Calculated properties

A defect pair of a Li dopant on a Mg site and a N dopant on an O site in MgO [Fm$\bar{3}$m] (q = +1, S = 1/2, approximately C1 symmetry) was studied in PBEsol on HSE06 geometries (remark: this charge is never the stable one), where its summed spin population Σρ(Li) equals 0.00 electrons, its summed spin population Σρ(Mg) equals 0.06 electrons, its summed spin population Σρ(N) equals 0.65 electrons and its summed spin population Σρ(O) equals 0.29 electrons.